Simulation summary

crystal	space group	system	functional	result
CoSi2	Fm-3m	Sn_Si	r2SCAN meta-GGA	Bader charge of Sn 0.59 e; magnetic moment of Sn 0.0 μB; relaxation volume 10.2 Å³; shortest Sn-Co distance 2.43 Å; shortest Sn-Si distance 2.73 Å
GaSb	F-43m	Sn on Ga's site at the coherent twin boundary on (111), a rotation twin, charge +1	r2SCAN meta-GGA	Bader charge of Sn (on the site nearest the fault plane) 0.36 e; distance from Sn to its nearest atom (on the site nearest the fault plane) 2.815 Å; Bader charge of Sn (far from the fault) 0.37 e; distance from Sn to its nearest atom (far from the fault) 2.812 Å